First-principles data

Hg2Zn3S2Te3 [Imm2], (010) surface, 4.2 Å film / MS0 / computed smallest direct gap 1.201 eV
rutile TiO2 [P42/mnm] / r2SCAN-L / computed widest gap near the Fermi level 2.005 eV / computed gap between filled and empty levels 2.005 eV; vs experiment: band gap = 3.0 eV (rutile, bulk)
Pb2HgS3(100) [C2/m], t_film = 12.0 Å / DFT (PBEsol) / ionization energy 4.58 eV
LaAu2ZnGa [I-4m2] / r2SCAN meta-GGA / density of states within about 0.4 eV of the Fermi level 0.566 states/eV per atom
NaMg2InSe4 [I-42m], Pb_In, sublattice concentration 1/5 / WC / net spin moment of the cell 0.991 μB / largest spin moment on one atom 0.176 μB
V2Fe3Al [P4/mmm] / r2SCAN meta-GGA / elastic constant C13 128.8 GPa / elastic constant C33 290.5 GPa / elastic constant C44 128.5 GPa / largest spin moment on one atom 1.850 μB / Poisson's ratio (Hill average) 0.245 / longitudinal speed of sound in a polycrystal 7.135 km/s
AcBr2I(110) [Cmcm], t_film = 8.9 Å / DFT-LDA / electron affinity 3.42 eV
Y8GeSe3S3 [R-3m] / WC / density of states within about 0.4 eV of the Fermi level 0.425 states/eV per atom